{"compound": "PbSnTe2", "space_group": "R-3m", "system": "temperature: 600", "method": "scattering in proportion to the density of states in r²SCAN with spin-orbit coupling", "Seebeck coefficient S at 600 K and zero doping for a scattering rate proportional to the density of states [μV K⁻¹]": -2}